rSCAN predicts that a 2D sheet of CoBr2 has an electron affinity of 5.23 eV.
HSE06 gives a 2D sheet of InS (biaxial strain ε∥ = +1.6%) an electron affinity of 4.20 eV.
PBEsol gives a 2D sheet of WSSe (biaxial strain ε∥ = -1.5%) (remark: doubtful) an electron affinity of 4.04 eV.
LDA gives a 2D sheet of InTe (biaxial strain ε∥ = +1%) an electron affinity of 4.11 eV.
PBE+D3(BJ) predicts that a 2D sheet of ordered InTe0.5Se0.5 (remark: doubtful) has an electron affinity of 4.13 eV.
LAK gives a sheet of Sn2SSe (+0.8% uniaxial strain in its plane, at right angles to a shortest lattice vector) an electron affinity of 3.06 eV.
r²SCAN predicts that a 2D sheet of Bi2SeTe2 has an electron affinity of 4.53 eV.
PBEsol predicts that a 2D sheet of MoSeTe (remark: doubtful) has an electron affinity of 3.45 eV.
PBE predicts that a 2D sheet of GeSb2SeTe3 (uniaxial ΔL/L0 = +3.6% along the in-plane direction orthogonal to a shortest lattice vector) (remark: doubtful) has an electron affinity of 5.49 eV.
PBE+D3(BJ) gives a 2D sheet of Sb2SeTe2 (biaxial strain ε∥ = +3%) (remark: doubtful) an electron affinity of 4.50 eV.
PBEsol predicts that a 2D sheet of Bi2S3 has an electron affinity of 5.36 eV.
PBEsol predicts that a 2D sheet of CdSnO2 has an electron affinity of 3.13 eV.
PBEsol+D3(BJ) predicts that a 2D sheet of TlGaS2 (remark: doubtful) has an electron affinity of 4.56 eV.
HSE03 predicts that a sheet of GeTe (-0.5% biaxial strain in its plane) has an electron affinity of 3.39 eV.
PBEsol gives a sheet of ScGeBiTe4 (remark: doubtful) an electron affinity of 4.80 eV.
HSE06@PBE predicts that a 2D sheet of ZrNBr (biaxial strain ε∥ = -1%) has an electron affinity of 3.66 eV.
PBE+D3 predicts that a 2D sheet of BiSbN2F2 has an electron affinity of 4.65 eV.
PBE+U predicts that a 2D sheet of VSSe (biaxial strain ε∥ = -0.5%) (remark: doubtful) has an electron affinity of 6.21 eV.
PBEsol gives a 2D sheet of SbAlSeTe2 (remark: doubtful) an electron affinity of 4.00 eV.
LAK gives a 2D sheet of Sb2Ge3O9 (uniaxial ΔL/L0 = +1.5% along the in-plane direction orthogonal to a shortest lattice vector) an electron affinity of 1.86 eV.
PBEsol predicts that a 2D sheet of ordered W0.5Mo0.5O3 (uniaxial ΔL/L0 = +1% along the in-plane direction orthogonal to a shortest lattice vector) (remark: doubtful) has an electron affinity of 7.40 eV.
r²SCAN gives a sheet of Ge2SSe (remark: doubtful: it relaxed to a cell whose proportions differ from the given one's by over 8%) an electron affinity of 3.31 eV.
rSCAN predicts that a sheet of Cd2AsBr (remark: doubtful) has an electron affinity of 4.39 eV.
r²SCAN predicts that a 2D sheet of GeSSe (remark: doubtful) has an electron affinity of 5.55 eV.